Q: What does SevenNet-0 (machine-learned potential) give for the (100) facet of FePtRh2 [I-4m2, No. 119] (3.8 Å thick film)?
A: The E_surf is 1.8 J/m2.

Task: estimate the r2SCAN+D3(BJ) result for sulfur on the nitrogen site (S_N) (site 2 of 2) in wurtzite-derived beryllium silicon nitride (1 in every 32 substituted).
Answer: total spin moment per cell 1 Bohr magnetons and maximum site-projected spin moment 0.080 Bohr magnetons

Task: estimate the vdW-DF2 result for a neutral Zn vacancy (4-fold site) in Zr2Zn3 [P4/mbm] (30-atom cell).
Answer: density of states within about 0.4 eV of the Fermi energy 0.611 states/eV per atom

Q: What does GGA-PBEsol give for the neutral aluminum vacancy (V_Al) in Ag5Al4 [I4/mmm, No. 139] (27-site supercell, μ_Al at the Al-rich limit)?
A: The defect formation enthalpy ΔHf is 0.3 eV.